[r2SCAN+D3(BJ)] triclinic C4H12F4O2Te2Sn2 (P-1, No. 2): average volume per atom = 12.5 Å3/atom
[MACE-MPA-0 (machine-learned potential)] tetragonal Ti-Sn compound Ti7Sn (I4/mmm, No. 139), on the lattice of V7Sn: B_0 = 229 GPa
[rigid-ion Morse (force field)] monoclinic ordered Mg0.5Zn0.5O (C2/m, No. 12), at 4 GPa: average volume per atom = 9.1 Å3/atom
[DD-RSH-CAM] SbCl3 (Ama2): calculated energy gap = 4.96 eV
[PBEsol] trigonal Cs2PdTeO6 (P-3m1, No. 164): single-crystal elastic constant C33 = 232.1 GPa, single-crystal elastic constant C44 = 2.78 GPa, polycrystalline Poisson's ratio ν (Hill average) = 0.329
[PBEsol] IrRhZnAl (P-43m): average volume per atom = 13.2 Å3/atom
[LDA] tetragonal magnesium silver tin selenide (MgAg2SnSe4) (I-42m, No. 121): formation energy = -0.40 eV atom⁻¹
[MACE-MPA-0 (machine-learned potential)] orthorhombic Mn-Fe-Pd-Pt compound MnFe4PdPt2 (Pmmm, No. 47): lowest Γ-point phonon frequency excluding acoustic modes (imaginary reported as negative) = 85.99 cm-1
[r2SCAN] bismite (bismuth trioxide), -1% uniaxial strain along [100]: calculated energy gap = 2.72 eV [expt.: unstrained Bi2O3 (α, monoclinic, P21/c): band gap = 2.85 eV]
[HSE06+D3(BJ)] hexagonal ordered In0.5Ga0.5Se0.5Te0.5 (P-6m2, No. 187): calculated energy gap = 0.62 eV
[HSE06] Rb2MgIBr3 (Immm), at 3 GPa: average volume per atom = 33.3 Å3/atom
[HSE12s] rhombohedral strontium scandium sulfide (SrScS2) (R-3m, No. 166) (remark: without LO-TO splitting): highest Γ-point phonon frequency = 300 cm-1
[r2SCAN] tetragonal Ni-Ag-Al compound NiAg6Al (P4/mmm, No. 123): density = 9.486 g cm⁻³, average nearest-neighbour interatomic distance = 2.806 Å, lattice parameter along the a axis = 4.012 Å, unit-cell parameter c = 7.970 Å, mean Ag-site bond distance (CN = 12) = 2.831 Å
[HSE06] rhombohedral Ba4Pd4Li3AuZn4 (R3m, No. 160): average volume per atom = 25.1 Å3/atom
[r2SCAN] K2TaBr6 (Fm-3m): DOS near E_F (about ±0.2 eV) = 0.977 states/eV per atom
[vdW-DF2] tetragonal cesium indium hydride (Cs2InH5) (P4/mmm, No. 123): average volume per atom = 23.6 Å3/atom
[HSE03] orthorhombic Sr2LiAgIn4Si2 (Amm2, No. 38): DOS near E_F (about ±0.2 eV) = 0.181 states/eV per atom
[r2SCAN] tetragonal copper gold gallium selenide (Cu2AuGaSe4) (I-42m, No. 121), +2% biaxial strain in the (100) plane, other dimensions held (remark: doubtful: the average over energy may be far from the value at the Fermi level itself, and can even change the other way): DOS near E_F (about ±0.2 eV) = 0.650 states/eV per atom
[PBEsol] trigonal NbCrSi3C5 (P3m1, No. 156): total magnetic moment per atom = 0.14 Bohr magnetons per atom
[PET-OMat-S (machine-learned potential)] orthorhombic Ba3Ag3Cd2GaGe6 (F222, No. 22): polycrystalline shear modulus in the Voigt-Reuss-Hill approximation = 25.90 GPa, VRH Young's modulus = 66.28 GPa, polycrystalline Poisson's ratio ν (Hill average) = 0.280, isotropic aggregate V_P = 3.561 km/s, polycrystalline transverse sound velocity = 1.969 km/s, θ_D from elastic constants = 225.5 K
[HSE06] tetragonal strontium lead tin telluride (SrPb2SnTe4) (P4/mmm, No. 123), +1.5% shear strain between [110] and [001]: calculated energy gap = 1.08 eV
[r2SCAN] orthorhombic Cu-Zn-Al compound Cu3ZnAl2 (Imma, No. 74), -3.6% biaxial strain in the (001) plane: average volume per atom = 12.1 Å3/atom
[MACE-MPA-0 (machine-learned potential)] orthorhombic ordered Ag5AuIn1.5Ga0.5 (Pmmm, No. 47): lowest Γ-point phonon frequency excluding acoustic modes (imaginary reported as negative) = 36.80 cm-1
[HISS] monoclinic Fe-Ni compound Fe7Ni3 (C2/m, No. 12): DOS near E_F (about ±0.2 eV) = 0.256 states/eV per atom, spin polarization around the Fermi energy = -19.80 %, maximum atom-resolved spin moment = 3.102 μB